[vdW-DF2] Fe5PdNi6 (Cmmm), -4.5% uniaxial strain along [100], other dimensions held: calculated bandgap = 0.00 eV